r²SCAN run on rocksalt magnesium telluride finished: optical transition energy (median) = 4.883 eV
r²SCAN run on B4Co3Fe [Pm], neutral Co-site vacancy (VCo) (site 2 of 3), 32-atom simulation cell finished: N(E) within ~0.4 eV of EF = 0.406 states/eV per atom, near-EF spin polarization = -20.94 %, net μ_spin per cell = 3.706 μB, maximum local spin moment = 1.664 μB
HSE12s run on AlN3Zr4 [P63/mmc] finished: N(E) within ~0.4 eV of EF = 0.220 states/eV per atom
LDA run on As2In7P5 [P1], neutral In-site vacancy (VIn) (site 5 of 7), 28-site supercell, all Δμ = 0 relative to the elemental phases (remark: doubtful: it includes the strain energy of another functional's geometry) finished: E_f = 4.1 eV
vdW-DF2 run on La5PtZn4 [P4/mmm] (remark: doubtful: it includes the strain energy of another functional's geometry) finished: ΔHf = -0.6 eV atom⁻¹
HSE06 run on ordered La3SnTe1.5S0.5 [P-1], neutral La-site vacancy (VLa) (next to 3 Sn and 3 Te), 36-atom simulation cell finished: N(E) within ~0.4 eV of EF = 0.303 states/eV per atom
LDA run on Mn3Ni4Pt [Cmmm] finished: net magnetization = 1.5 μB per atom
mBEEF run on RbLi2F3 [Immm] finished: me* = 0.61 m_e
HSE03 run on NiRh8(110) [I4/mmm], film thickness 16.9 Å finished: calculated band-gap energy = 0.0 eV
r²SCAN run on β-PbO2 [P42/mnm], (001) surface, 6.8 Å film finished: IP = 7.1 eV
HSE12 run on Ca2Cl5Rb(100) [Immm], film thickness 6.3 Å finished: calculated direct band gap = 5.551 eV
vdW-DF3-opt1 run on TaPtSe3Te [Cm], Nb substituting for Ta, 25% Nb finished: N(E) within ~0.4 eV of EF = 0.483 states/eV per atom